| Formula | Symmetry | Method | Magnetic moment per atom [Bohr magnetons per atom] |
|---|---|---|---|
| Li5GeAs3 | C2/c | r2SCAN | 0.00 |
| Cu2MnTe2 | P2/c, #13 | r2SCAN+rVV10 | 0.00 |
| Cu4Au3Al | P4/mmm, #123 | r2SCAN | 0.00 |
| InNbTeO5(TeO3) | Pca21, #29 | r2SCAN | 0.00 |